Computed values

Calculations on cubic HgS₂ (Pa3̄, no. 205) with DFT (PBEsol) (remark: without LO-TO splitting) yield a highest optical phonon frequency at Γ of 470 cm-1.
With DFT-LDA, we obtain for CdZnSn2O6 (R3) (-1.5% biaxial strain in the (10-10) plane) an atomic volume of 12 A^3/atom.
Calculations on InGa3B4O12 (R32) (-1.6% biaxial strain in the (0001) plane) with HSE06@PBE yield a calculated min. direct gap of 4.515 eV.
With PET-OMAD-S (machine-learned potential), we obtain for orthorhombic BaAl₂Si₂ (Pnma, no. 62) ((001) biaxial strain, ε = -0.75%) an elastic strain energy of 0.852 meV atom⁻¹ and a direction-averaged in-plane stress σip (positive for tension) of -0.806 GPa.
Calculations on orthorhombic KScHf₂O₆ (Amm2, no. 38) (P = 10 GPa) with SCAN yield a calculated min. direct gap of 4.235 eV.
With DFT-LDA, we obtain for rhombohedral SnGePb₃ (R3m, no. 160) a calculated energy gap of 0.0 eV.
With r2SCAN+D3(BJ), we obtain for tetragonal WAs₂ (I4/mmm, no. 139) a formation energy from the elements of 0.3 eV/atom.
With SevenNet-l3i5 (machine-learned potential), we obtain for rhombohedral Li₂SnTeO₆ (R3, no. 146) (remark: without LO-TO splitting) a highest optical phonon frequency at Γ of 726 cm-1.